First-principles data

NiCoO2 (R-3m), (10-14) surface, on: cation, u: Ni 5 Co 5 | r2SCAN+U with 5 eV on Ni and 5 eV on Co | adsorption energy of CO on a metal or metalloid ion -0.36 eV | adsorption energy of H2O on a metal or metalloid ion -0.60 eV | adsorption energy of CO on a metal or metalloid ion less that of H2O 0.24 eV
Mo2O3 (Ia-3, no. 206), (111) face | r2SCAN+U | adsorption energy of CO on a metal or metalloid ion -1.05 eV